{"compound": "CdPtSn", "space_group": "F-43m", "method": "DFT-PBEsol", "elastic constant C44 [GPa]": 27.53, "Poisson's ratio (Hill average)": 0.390, "longitudinal speed of sound in a polycrystal [km/s]": 3.597, "transverse speed of sound in a polycrystal [km/s]": 1.529, "elastic Debye temperature [K]": 185.6}
{"compound": "Ta4Ag", "space_group": "I4/m", "method": "rev-vdW-DF2", "remark": "doubtful: it includes the strain energy of another functional's geometry", "formation energy [eV per atom]": 0.20}
{"compound": "Mn6CN2", "space_group": "P-31m", "system": "at 5 GPa", "method": "DFT (LDA)", "remark": "doubtful: it relaxed to a cell whose proportions differ from the given one's by over 8%", "computed band gap [eV]": 0.00}
{"compound": "C4N5Se3", "space_group": "P-1", "system": "-1% biaxial strain in the (001) plane", "method": "r2SCAN+D3(BJ)", "longest distance from C to its first shell of neighbours [Å]": 1.464, "strain normal to the (001) plane [%]": 0.513}